Calculated properties

[r2SCAN] GeRhY in Pnma: net moment = 0.00 μB/atom
[r2SCAN] Al3CuLa in I4mm, (110) surface plane: work function = 3.84 eV
[r²SCAN+rVV10] TaVReS6 in P1: net moment = 0.00 μB/atom
[r2SCAN] B32 sodium thallide, (110) surface plane: surface energy = 0.35 J/m2
[r2SCAN] S4SiSr2 in P2_1/m: electronic permittivity by r2SCAN = 4.43
[r2SCAN] MnCo2Ga4 in P4/mmm, (112) surface: surface energy = 1.43 J/m2
[HSE06] Cu16Mg8Sn7RuTe32 in I-42m: calculated band gap = 0.98 eV
[band alignment in G0W0 (on r²SCAN's bands)] SrAu2O4 in I41/a, (121) surface (remark: about 0.4 eV more on a face of like energy): ionisation energy by G0W0 = 7.06 eV, electron affinity by G0W0 at the most stable face = 3.71 eV